Computed values

Formula; Method; Relative energy (starting structure = 0) [eV]
Si: silicon with 1 O and 1 H added, and 1 Si removed, in charge state −1, structure 44b5a0; PBEsol; -0.11